Simulation summary

Task: estimate the GGA-PBEsol result for CuPN2 [I-42d] (+1.6% biaxial strain in the (100) plane) (remark: doubtful).
Answer: mh* (harmonic average over directions) 1.731 mₑ